{"compound": "tetragonal BiCu3", "space_group": "No. 139", "method": "PBEsol", "density of states N(E) averaged over approximately EF ± 0.2 eV [states/eV per atom]": 0.333, "mean Fermi velocity ⟨vF⟩ [10⁵ m/s]": 8.894}
{"compound": "orthorhombic TaInO4", "space_group": "No. 63", "system": "under biaxial strain of -2.4% in the (001) plane", "method": "HSE06", "theoretical direct gap Eg,dir [eV]": 5.038, "harmonic mean of the directional hole effective masses [m₀]": 1.369, "energy difference ΔE with respect to the unstrained lattice [meV atom⁻¹]": 9.432, "direction-averaged in-plane stress σip (positive for tension) [GPa]": -4.159}
{"compound": "ilmenite-type TiZnO3", "system": "-1% [0001] uniaxial strain", "method": "HSE06", "electron effective mass m* [m₀]": 2.80}
{"compound": "rhombohedral Al4BP5", "space_group": "No. 160", "method": "vdW-DF2", "electron effective mass m* [m₀]": 0.19}